Compound, Space group, Method, Result
Cs₂PdI₂Br₂, Pmm2, r2SCAN+rVV10, average Cs Bader charge 0.83 e; average Pd Bader charge 0.30 e; average I Bader charge -0.41 e; average Br Bader charge -0.57 e
Ba₂CaCr₂F₁₄, P2/c, r2SCAN+U, calculated bandgap 1.15 eV
La8IrCu2, C2/m, DFT (r2SCAN), number of 3d electrons per copper atom in filled states 9.6; barycentre of the filled part of the Cu 3d band referenced to the Fermi energy -3.17 eV
V₄GeSiN₂, P6̄m2, DFT (r2SCAN), imaginary part of the interband dielectric function at 0.5 eV 99; imaginary part of the interband dielectric function at 0.75 eV 63; imaginary part of the interband dielectric function at 1 eV 52; imaginary part of the interband dielectric function at 1.25 eV 55; imaginary part of the interband dielectric function at 1.5 eV 28; imaginary part of the interband dielectric function at 2 eV 15